Simulation summary

formula & space group & case & method & result \\
\hline
orthorhombic titanium rhodium phosphide TiRhP & Pnma, no. 62 & - & r²SCAN & DOS near E$_F$ (about ±0.4 eV) 0.345 states/eV per atom \\
rhombohedral TaNb$_3$Fe$_8$ intermetallic & R3m, no. 160 & spin polarisation off & rVV10 & DOS near E$_F$ (about ±0.4 eV) 1.642 states/eV per atom; energy difference E − E(FM start) 60.79 meV per Fe atom \\
tetragonal CoPt$_2$Ni$_9$ intermetallic & P4/mmm, no. 123 & under uniaxial strain of -0.8% in the [100] direction & PBEsol & DOS near E$_F$ (about ±0.4 eV) 1.447 states/eV per atom; spin polarization P close to the Fermi level -56.36 %; max. atomic spin moment m$_s$ 1.787 Bohr magnetons; ΔE vs. the undeformed cell 0.377 meV atom⁻¹; longitudinal stress in uniaxial tension (+) or compression (−) -1.327 GPa \\
C14 TiCr2 & P63/mmc & -2% biaxial strain in the (0001) plane & HISS & DOS near E$_F$ (about ±0.4 eV) 0.412 states/eV per atom; ΔE vs. the undeformed cell 11.95 meV atom⁻¹; mean in-plane normal stress in the tension-positive convention -7.393 GPa \\